Calculations on Fe5NiRh3Ga (space group Amm2) with DFT (r2SCAN) yield an E_form of -0.26 eV/atom.
With PBE0, we obtain for silica (SiO2) (space group I-4m2, #119) an E_form of -2.91 eV/atom. Measurements on SiO2 (α-quartz) find a formation enthalpy of -910.7 kJ/mol (298 K, assessed for consistency with phase equilibria).
Calculations on Fe4Be21B3 (space group R-3m) with DFT (r2SCAN) yield an E_form of -0.04 eV/atom.
With r²SCAN+rVV10, we obtain for MoYSbO7 (space group P2_1/c, #14) an E_form of -2.44 eV/atom.
With r²SCAN+rVV10, we obtain for IrMgAs2Se6 (space group P2_1, #4) an E_form of -0.44 eV/atom.
Calculations on W3N5 (space group C2/m, #12) with DFT (r2SCAN) yield an E_form of -0.38 eV/atom.
With DFT (r2SCAN), we obtain for LaLi6As3 (space group P31m, #157) an E_form of -0.97 eV/atom.
Calculations on tricobalt tetraselenide (Co3Se4) (space group C2/c, #15) with DFT (r2SCAN) yield an E_form of -0.30 eV/atom. Experiment gives Co0.75Se (alloy, γ) a formation enthalpy of -71.4 kJ/mol (873 K result recalculated to 298 K with estimated heat capacity, isopiestic vapour pressure).